DFT results

formula & symmetry & theory & mean atomic volume [Å³ per atom] \\
\hline
Se1 Sn1 Te1 Zn1 & P-6m2 & r2SCAN+D3(BJ) & 34.3 \\